With HSE06 (partly with r2SCAN force constants) + T-matrix and Boltzmann transport, we obtain for the Mg_{Si} defect in 3C-silicon carbide (charge -2, no free-carrier scattering, 1e20 defects/cm³) (remark: the same calculation in r2SCAN missed its lab check on dopants that give free carriers; the defect's scattering is probably a little low; may not be converged in the phonon mesh) a lattice thermal conductivity κ_L at 300 K including only the force-constant perturbation of the defect of 337 W m-1 K-1.